* Cu2Al2TeSe3 in C2, (110) surface, ending in Se over Al, from the bulk band edges: DFT-HSE06 CBM depth below vacuum 3.68 eV